First-principles data

With r²SCAN+rVV10, we obtain for the Ga2GeO5 (100) surface (P-1, No. 2) a surface energy per unit area of 1.15 J/m².